DFT results

[DFT (PBEsol)] orthorhombic NiCo5FePt [#71]: density of states N(E) averaged over approximately EF ± 0.4 eV = 1.098 states/eV per atom, spin polarisation of the electronic states near the Fermi level = -55.88 %, highest spin magnetic moment among all atomic sites = 2.753 Bohr magnetons, energy of mixing ΔE_mix (reference states: PtFeNi6 and PtFeCo6, both in space group Fm-3m) = -1.681 meV atom⁻¹
[PET-MAD-S 1.6 (machine-learned potential)] monoclinic NbScS4 [#10] (remark: doubtful: it includes the strain energy of another functional's geometry): ΔEf = -1.48 eV atom⁻¹
[DFT (PBE)] monoclinic NbTa3O10 [#6]: crystal density = 5.261 g/cm^3, avg. NN distance rNN = 1.865 Å, lattice constant a = 5.773 Å, lattice constant b = 3.607 Å, lattice parameter c = 12.06 Å, conventional unit cell angle β = 90.03 °
[PET-OMat-S (machine-learned potential)] tetragonal Ni5FeCoMn [#123]: ΔEf = -0.02 eV atom⁻¹
[DFT (PBEsol)] diamond-cubic germanium, (001) surface plane, 4.3 Å film, hydrogen-capped: calculated lowest direct band-gap energy E_dir = 2.129 eV
[PBE0] trigonal GaIn3Se3S [#156]: calculated largest gap near EF = 1.823 eV, calculated E_gap (HOMO-LUMO) = 1.823 eV
[MACE-MPA-0 (machine-learned potential)] Fe8CoNi7 [P2/m]: ΔEf = -0.04 eV atom⁻¹
[DFT (PBEsol)] VSb2 [I4/mcm], (101) surface, 10.5 Å film: density of states N(E) averaged over approximately EF ± 0.2 eV = 0.773 states/eV per atom
[DFT (PBE)] trigonal Al2SrSi2 [#164], substitutional potassium on the strontium site, 1 in 6: lattice constant a = 4.189 Å, lattice parameter c = 7.570 Å, average bond length at the dopant site (6 nearest neighbors) = 3.246 Å, volume change per atom = 0.976 %
[DFT (LDA)] cubic Cd3ZnTe4 [#215]: cell volume per atom = 31.3 Å3/atom
[DFT (PBEsol)] TiSi (titanium monosilicide), film with its surfaces parallel to the (100) planes, about 7 Å thick, with Zr for the outermost Ti: density of states N(E) averaged over approximately EF ± 0.2 eV = 0.590 states/eV per atom
[DFT (PBEsol)] rhombohedral SnInAu [#166]: lattice constant a = 4.669 Å, lattice parameter c = 22.88 Å, crystal density = 9.930 g/cm^3, avg. NN distance rNN = 2.832 Å, shortest nearest-neighbor distance = 2.822 Å
[PET-OMAD-S (machine-learned potential)] triclinic BiPb4Hf4Sr4As [#1]: bulk elastic modulus = 48 GPa
[BLYP] tetragonal Ga3As2Sb [#119], (100) surface plane, 8.4 Å film: electron affinity χ = 3.70 eV
[DFT (r2SCAN)] PtSn4 [Ccce] (remark: doubtful): density of states N(E) averaged over approximately EF ± 0.4 eV = 0.352 states/eV per atom
[DFT (PBE)] orthorhombic SnGeO4 [#71]: bulk elastic modulus = 179 GPa
[DFT (r2SCAN)] orthorhombic Ir2MoZrSi2 [#31], (100) surface plane, 3.8 Å film: avg. NN distance rNN = 2.471 Å, film thickness t from the outermost nuclear positions = 2.756 Å, shortest nearest-neighbor distance = 2.392 Å
[DFT (PBEsol)] monoclinic ZrS2 (zirconium disulphide) [#14], (010) surface plane, 12.7 Å film: surface energy per unit area = 1.06 J/m²
[DFT (PBEsol)] orthorhombic CuAg2Co [#40], (100) surface plane, 6.5 Å film: surface energy per unit area = 1.29 J/m²
[PET-OMAD-S (machine-learned potential)] lacunar spinel Nb4GaSe8, neutral vacant niobium site, 26-atom cell, from the pure elements: defect formation enthalpy ΔHf = 2.82 eV
[DFT (LDA)] hexagonal Mo2WC3 [#187], neutral nitrogen in an interstitial position, 24-atom cell, from the pure elements (remark: doubtful: it includes the strain energy of another functional's geometry): defect formation enthalpy ΔHf = 3.11 eV
[PET-OMAD-S+D3(BJ) (machine-learned potential)] kochkarite (Bi4PbTe7), neutral lead-on-bismuth antisite (site 1 of 2), 36-atom cell, from the pure elements: defect formation enthalpy ΔHf = -0.08 eV
[PET-OMAD-S+D3(BJ) (machine-learned potential)] rock-salt magnesium monoxide, (110) surface plane, 16.5 Å film: surface energy per unit area = 2.88 J/m² [measured: MgO (Fm-3m): surface energy 1.2 J/m² (single crystal, solid-vapour)]
[hybrid DFT (HSE06)] monoclinic TiS3 (titanium trisulphide) [#11], two-dimensional (2D) nanosheet, 3 layers (remark: doubtful: the run may have ended in a false, metastable or unconverged electronic or spin state): ionization potential (IP) = 5.86 eV
[hybrid DFT (HSE06)] tetragonal SnMg2SiN4 [#82], (100) surface plane, 11.8 Å film: ionization potential (IP) = 5.74 eV
[DFT (PBE)] rhombohedral ZnMg3O4 [#166], neutral vacant magnesium site (site 2 of 2), 32-atom cell: total spin moment per cell = 1.974 Bohr magnetons, highest spin magnetic moment among all atomic sites = 0.195 Bohr magnetons
[PBE+D3(BJ)] BiSbSeTe2 [Pm], sheet, 1 layer: calculated electronic band gap = 0.80 eV
[SevenNet-0 (machine-learned potential)] tetragonal HfZrGeTiO8 [#82], substitutional bismuth on the hafnium site, 1 in 4: substitutional energy = 7.94 eV
[DFT (r2SCAN)] monoclinic TiHfSi2 [#11], (010) surface plane, 3.7 Å film (remark: doubtful: it includes the strain energy of another functional's geometry): surface energy per unit area = 1.98 J/m²
[DFT (PBEsol)] hcp copper, (11-20) surface plane, 6.4 Å film: vacuum work function = 4.20 eV [measured: Cu (phase not stated): work function 4.65 eV (polycrystal or average over low-index faces)]
[DFT (PBEsol)] rhombohedral Ge2Si5 [#160]: lattice constant a = 3.886 Å, lattice parameter c = 66.61 Å
[DFT (r2SCAN)] rhombohedral Cd3ZnMg4Te8 [#160]: calculated electronic band gap = 1.87 eV